- Ru in P63/mmc, cleavage through a sheet of interstitial H in the (0001) plane, 31.58 H per nm² or 2 per primitive cell of the plane, neutral cell, cut between atomic planes 2.13 Å apart: r2SCAN+rVV10 on r2SCAN geometries change in relaxed work of separation per H atom (bulk-to-surface segregation energy, negative if embrittling) -0.97 eV, relative change in relaxed work of separation with respect to the pure crystal -76.1 %